When CaLaTe<sub>2</sub> in P4/mmm, #123 is calculated with r2SCAN+rVV10, the avg. Bader vol. (Ca) is 15.2 Å^3, the avg. Bader vol. (La) is 24.3 Å^3 and the avg. Bader vol. (Te) is 46.1 Å^3. We ran r2SCAN+rVV10 on K<sub>4</sub>Pu<sub>3</sub>HfTe<sub>8</sub> in R-3m, #166 and found that its avg. Bader vol. (K) is 22.4 Å^3, its avg. Bader vol. (Pu) is 23.9 Å^3, its avg. Bader vol. (Hf) is 15.8 Å^3 and its avg. Bader vol. (Te) is 48.7 Å^3. We ran r2SCAN on NbPt<sub>8</sub>Al<sub>2</sub> in C2/m, #12 and found that its avg. Bader vol. (Nb) is 11.6 Å^3, its avg. Bader vol. (Pt) is 18.2 Å^3 and its avg. Bader vol. (Al) is 4.8 Å^3. When MnPd<sub>4</sub>Au in C2/m, #12 is calculated with r2SCAN, the avg. Bader vol. (Mn) is 11.0 Å^3, the avg. Bader vol. (Pd) is 15.8 Å^3 and the avg. Bader vol. (Au) is 17.7 Å^3.